DFT results

Compound  Symmetry  Functional  Remark  Formation energy [eV/atom]
Ca3Sb2S4Te2  R-3m, rhombohedral  r2SCAN+rVV10  -  -1.45
Ge4P5N3  R3, rhombohedral  PET-OMAD-S (machine-learned potential)  -  0.15
Au2MgF8  C2/m, monoclinic  DFT-r2SCAN  doubtful: it includes the strain energy of another functional's geometry  -1.90
Ti3TaC2  Pm, monoclinic  DFT-PBEsol  -  -0.68
A15 Mo3Pt  Pm-3n  MACE-MPA-0 (machine-learned potential)  -  -0.13
Mo2InKO8  P-3m1, trigonal  rMS-RPBEl  -  -1.86
Ca2AuZn2  Immm  PET-OMat-S (machine-learned potential)  -  -0.48
Bi2CaBa2  P-3m1, trigonal  PBEsol+D3(BJ)  -  -0.88
Cd6S5Se  P31m  PBEsol+D3  doubtful: it includes the strain energy of another functional's geometry  -0.65
NbAlPb2O6  I4/m, tetragonal  DFT-PBEsol  -  -2.21
Ag2KSbSe4  I-42m, tetragonal  r2SCAN-L  -  -0.43
GaNi2Pt  I-4m2, tetragonal  r2SCAN+rVV10  doubtful: it includes the strain energy of another functional's geometry  -0.38